DFT results

Within r2SCAN, Zr3N2S [P63/mmc, No. 194] is found to have a real relative permittivity (n² − k²) at 633 nm of -16 and an absorptive part ε_2 of the complex permittivity for 633 nm light of 25.
SrSc2Pt2 [I4/mmm, No. 139] was studied in r2SCAN, where its real relative permittivity (n² − k²) at 633 nm equals -3.4 and its absorptive part ε_2 of the complex permittivity for 633 nm light equals 16.
Within r²SCAN+rVV10, La4IrTe2S [P2/m, No. 10] is found to have a real relative permittivity (n² − k²) at 633 nm of 6.7 and an absorptive part ε_2 of the complex permittivity for 633 nm light of 4.0.
Within r2SCAN, Y2RhIrAl [Imm2, No. 44] is found to have a real relative permittivity (n² − k²) at 633 nm of 1.5 and an absorptive part ε_2 of the complex permittivity for 633 nm light of 13.
Within r2SCAN, Ti3Ni4P4 [Pm, No. 6] is found to have a real relative permittivity (n² − k²) at 633 nm of 5.3 and an absorptive part ε_2 of the complex permittivity for 633 nm light of 22.
Sc3ZrAl8 [P3m1, No. 156] was studied in r2SCAN, where its real relative permittivity (n² − k²) at 633 nm equals 1.5 and its absorptive part ε_2 of the complex permittivity for 633 nm light equals 29.
Within r2SCAN, Ba3Mg7Zn2 [R-3m, No. 166] is found to have a real relative permittivity (n² − k²) at 633 nm of -9.4 and an absorptive part ε_2 of the complex permittivity for 633 nm light of 13.
Within r2SCAN, Sm3Ru2Ge4 [C2/m, No. 12] is found to have a real relative permittivity (n² − k²) at 633 nm of 3.7 and an absorptive part ε_2 of the complex permittivity for 633 nm light of 15.
Within r2SCAN, BaScGe [P4/nmm, No. 129] is found to have a real relative permittivity (n² − k²) at 633 nm of 13 and an absorptive part ε_2 of the complex permittivity for 633 nm light of 12.
BaTaP [P4/nmm, No. 129] was studied in r²SCAN+rVV10, where its real relative permittivity (n² − k²) at 633 nm equals 5.4 and its absorptive part ε_2 of the complex permittivity for 633 nm light equals 7.5.
Within r2SCAN, SrNi2RuGa4 [R-3m] is found to have a real relative permittivity (n² − k²) at 633 nm of -4.8 and an absorptive part ε_2 of the complex permittivity for 633 nm light of 17.
Ni3Ir [Imm2, No. 44] was studied in r2SCAN, where its real relative permittivity (n² − k²) at 633 nm equals -17 and its absorptive part ε_2 of the complex permittivity for 633 nm light equals 31.
Y5Se7 [C2/m, No. 12] was studied in r²SCAN+rVV10, where its real relative permittivity (n² − k²) at 633 nm equals 5.7 and its absorptive part ε_2 of the complex permittivity for 633 nm light equals 0.83.
Within r2SCAN, NbRuSi [Ima2, No. 46] is found to have a real relative permittivity (n² − k²) at 633 nm of 11 and an absorptive part ε_2 of the complex permittivity for 633 nm light of 31.
MgPt2Zn2Ga2 [R-3m, No. 166] was studied in r2SCAN, where its real relative permittivity (n² − k²) at 633 nm equals -12 and its absorptive part ε_2 of the complex permittivity for 633 nm light equals 8.7.
LaPd2Al [P63/mmc, No. 194] was studied in r2SCAN, where its real relative permittivity (n² − k²) at 633 nm equals -2.8 and its absorptive part ε_2 of the complex permittivity for 633 nm light equals 9.6.
Within r2SCAN, Co2MnIn [P4/mmm, No. 123] is found to have a real relative permittivity (n² − k²) at 633 nm of 4.7 and an absorptive part ε_2 of the complex permittivity for 633 nm light of 15.
Within r2SCAN, La4Mg3Zn [P4/mmm] is found to have a real relative permittivity (n² − k²) at 633 nm of -6.7 and an absorptive part ε_2 of the complex permittivity for 633 nm light of 19.
Within r2SCAN, TaCuSn2 [P4/nmm, No. 129] is found to have a real relative permittivity (n² − k²) at 633 nm of 12 and an absorptive part ε_2 of the complex permittivity for 633 nm light of 28.
SbAs [C2/m, No. 12] was studied in r²SCAN+rVV10, where its real relative permittivity (n² − k²) at 633 nm equals 24 and its absorptive part ε_2 of the complex permittivity for 633 nm light equals 21.
Within r2SCAN, Mg2Zn16Ga [R3m] is found to have a real relative permittivity (n² − k²) at 633 nm of -30 and an absorptive part ε_2 of the complex permittivity for 633 nm light of 37.
BaMgNiGa2 [P4/mmm, No. 123] was studied in r2SCAN, where its real relative permittivity (n² − k²) at 633 nm equals 6.0 and its absorptive part ε_2 of the complex permittivity for 633 nm light equals 27.
Within r2SCAN, La2In3Ge3 [Pmmm, No. 47] is found to have a real relative permittivity (n² − k²) at 633 nm of -16 and an absorptive part ε_2 of the complex permittivity for 633 nm light of 20.
Within r²SCAN+rVV10, LaInBi3 [P21/m] is found to have a real relative permittivity (n² − k²) at 633 nm of -2.1 and an absorptive part ε_2 of the complex permittivity for 633 nm light of 29.
Zr2AuGe2 [P4/mbm, No. 127] was studied in r2SCAN, where its real relative permittivity (n² − k²) at 633 nm equals 8.4 and its absorptive part ε_2 of the complex permittivity for 633 nm light equals 20.
Within r2SCAN, Ta2V3Ga [R-3m, No. 166] is found to have a real relative permittivity (n² − k²) at 633 nm of -0.33 and an absorptive part ε_2 of the complex permittivity for 633 nm light of 28.
Within r2SCAN, SrAu9Al2 [I41/amd, No. 141] is found to have a real relative permittivity (n² − k²) at 633 nm of -17 and an absorptive part ε_2 of the complex permittivity for 633 nm light of 8.3.
TaFeRuGe [F-43m, No. 216] was studied in r2SCAN, where its real relative permittivity (n² − k²) at 633 nm equals 17 and its absorptive part ε_2 of the complex permittivity for 633 nm light equals 19.
Cu2Ag3Au3 [Immm, No. 71] was studied in r2SCAN, where its real relative permittivity (n² − k²) at 633 nm equals -12 and its absorptive part ε_2 of the complex permittivity for 633 nm light equals 3.7.
Within r2SCAN, BaMg5 [P6/mmm] is found to have a real relative permittivity (n² − k²) at 633 nm of -17 and an absorptive part ε_2 of the complex permittivity for 633 nm light of 18.
BaRh2Al9 [P6/mmm, No. 191] was studied in r2SCAN, where its real relative permittivity (n² − k²) at 633 nm equals 13 and its absorptive part ε_2 of the complex permittivity for 633 nm light equals 38.
W3Al [Cmcm, No. 63] was studied in r2SCAN, where its real relative permittivity (n² − k²) at 633 nm equals 8.3 and its absorptive part ε_2 of the complex permittivity for 633 nm light equals 31.